Calculated properties

Calculations on a free-standing (100) film of 6 cation layers cut from polar orthorhombic (Pca21) Hf0.5Zr0.5O2 (polar axis c, Hf and Zr in alternate planes, with 2 × (O replaced by NH) on each face per 26 Å² cell) with r2SCAN+rVV10 (remark: not checked against measurements) yield a mean bond length in cation layer 1 (counted from the polarization's positive face) of 2.076 Å, a mean bond length in cation layer 2 (counted from the polarization's positive face) of 2.137 Å, a mean bond length in cation layer 3 (counted from the polarization's positive face) of 2.135 Å, a mean bond length in cation layer 4 (counted from the polarization's positive face) of 2.135 Å, a mean bond length in cation layer 5 (counted from the polarization's positive face) of 2.138 Å and a mean bond length in cation layer 6 (counted from the polarization's positive face) of 2.072 Å. With r2SCAN+rVV10, we obtain for a free-standing (010) film of 4 cation layers cut from monoclinic (P21/c) HfO2 (bare) (remark: not checked against measurements; it may have no barrier to the lower form; only metastable) a mean bond length in cation layer 1 (counted from the surface, mean of both faces) of 2.043 Å and a mean bond length in cation layer 2 (counted from the surface, mean of both faces) of 2.111 Å. Calculations on a polar o-phase (Pca21) ZrO$_{2}$ (101) film with 4 layers of metal ions and vacuum on both sides (P$_{s}$ along c, 1 × (OH⁻ on the + face, H⁺ on the − face) adsorbed per cell of area 37 Å²) with r2SCAN+rVV10 (remark: not checked against measurements) yield a mean bond length in cation layer 1 (counted from the polarization's positive face) of 2.085 Å, a mean bond length in cation layer 2 (counted from the polarization's positive face) of 2.174 Å, a mean bond length in cation layer 3 (counted from the polarization's positive face) of 2.156 Å and a mean bond length in cation layer 4 (counted from the polarization's positive face) of 2.081 Å. Calculations on a free-standing (001) film of 6 cation layers cut from anatase (I41/amd) TiO2 (2×2 cell, with 3 × (O replaced by 2 F) on each face per 57 Å² cell) with r2SCAN+rVV10 (remark: not checked against measurements) yield a mean bond length in cation layer 1 (counted from the surface, mean of both faces) of 1.880 Å, a mean bond length in cation layer 2 (counted from the surface, mean of both faces) of 1.945 Å and a mean bond length in cation layer 3 (counted from the surface, mean of both faces) of 1.944 Å.